DFT results

LaNi2GaSi (I4mm) was studied in r²SCAN, where its ΔEf equals -0.67 eV/atom.
Within GGA-PBE, Hf11MgSi8 (P4/m, no. 83) is found to have a ΔEf of -0.74 eV/atom.